Within HISS, H_i close to the Ge(001)–HfO$_2$ boundary (1.2 Å into the Ge from interface 2, the lower (001) face of Ge against HfO2, bonded to 1 O at charge +1, bonded to 1 O at charge -1) (remark: one site in one model; shallow levels aren't counted; includes a wider rearrangement of the stack; the H stays a proton, with its electrons on the stack's own atoms; its depth differs with its charge) is found to have a preferred charge state for a Fermi level at the Ge valence-band edge of 1 e and a stable charge state at the Ge CBM of -1 e.
a near-interface Ge vacancy in SiO$_2$/Ge(001) (2.0 Å into Ge from interface 1, 4-fold Ge-coordinated site) was studied in HISS (remark: one site in one model; shallow levels aren't counted), where its preferred charge state for a Fermi level at the Ge valence-band edge equals 0.00 e and its stable charge state at the Ge CBM equals -2 e.